Simulation summary

Compound	Space group	Method	Magnetization M [μB per atom]
Ag1 Ni1 O6 Pd2	C2/m	r2SCAN meta-GGA	0.00